DFT results

| Formula | Symmetry | System | Theory | Remark | Result |
|---|---|---|---|---|---|
| Sc2ZrWO8 | No. 82 | - | r2SCAN meta-GGA | - | electronic permittivity by r2SCAN 5.01 |
| calcite-type VBO3 | R-3c | - | HSE06 hybrid DFT | - | formation energy -2.68 eV/atom |
| Ti4AlC3 | No. 194 | - | r2SCAN meta-GGA | - | calculated band gap 0.00 eV |
| ZnTa2N4 | No. 227 | - | G0W0@r2SCAN, before the exciton | - | calculated band gap by G0W0, before the exciton 1.11 eV |
| Co4Zn3 (001) surface | No. 139 | - | r2SCAN meta-GGA | - | work function 4.03 eV |
| MnP3O9 | No. 9 | - | r2SCAN+U | the magnetic order is undecided | largest atomic moment 3.38 μB; magnetisation 0.10 T; lead of parallel spins over the best other order 0.0 meV per magnetic atom |
| MnFe2Co3 | P4/mmm | - | r2SCAN meta-GGA | - | formation energy -0.23 eV/atom |
| Th2MnC4 | No. 72 | - | r2SCAN meta-GGA | - | formation energy -0.31 eV/atom |
| Ca2CoGa4Ge2 | No. 139 | - | r2SCAN meta-GGA | - | shear modulus 41 GPa; Young's modulus 103 GPa |
| ZnInSbTe | R3m | (11-20) surface | r2SCAN+rVV10 | - | ionization potential 5.02 eV |
| Nb2SnC MAX phase | No. 194 | - | r2SCAN meta-GGA | - | formation energy -0.49 eV/atom |
| SrCaSi | No. 62 | - | LAK | - | formation energy -0.47 eV/atom |